DFT results

| compound | case | functional | remark | ²⁹Si Fermi contact term [MHz] | anisotropic HF interaction constant b for ²⁹Si (defined by A∥ = a + 2b) [MHz] |
|---|---|---|---|---|---|
| 3C-SiC | C$_{\mathrm{Si}}$–O$_{\mathrm{C}}$, 3C polytype, charge +1, spin 1/2, about C3v symmetry, nucleus: Si with 4 C at 1.87 to 1.94 Å, 3.05 Å from the atom with the most spin, mean of 6 alike | r2SCAN on HSE06 geometries | the isotropic part lacks core polarization | -15.2 | -2.13 |